Computed values

Crystal; Symmetry; System; Method; Result
hexagonal Laves phase ZrOs2; -; -; r²SCAN; density of states within about 0.4 eV of the Fermi level 0.851 states/eV per atom
Ba1 Pb3; R-3m; (0001) plane strained biaxially by -0.75%; PBEsol; "density of states within about 0.4 eV of the Fermi level 0.500 states/eV per atom; mean in-plane stress, positive in tension -0.514 GPa"
Ti12In2TlSn; P-6m2; +0.75% uniaxial strain along [0001]; PBEsol; "density of states within about 0.4 eV of the Fermi level 1.208 states/eV per atom; energy relative to the unstrained cell 0.614 meV/atom; uniaxial stress, positive in tension 1.450 GPa"
ordered WTaSe0.5Te3.5; Pm; -; r²SCAN; density of states within about 0.4 eV of the Fermi level 0.429 states/eV per atom